Calculated properties

Compound; Symmetry; System; Theory; Result
InGaAl2N4; P-42m; +4.5% biaxial strain in the (100) plane, other dimensions held; MACE-MPA-0 (machine-learned potential); "energy relative to the unstrained cell 53.91 meV/atom; mean in-plane stress, positive in tension 13.98 GPa"
CdZnSSe; R3m, rhombohedral; +0.5% biaxial strain parallel to (0001); DFT (PBEsol); volume 23.6 Å³/atom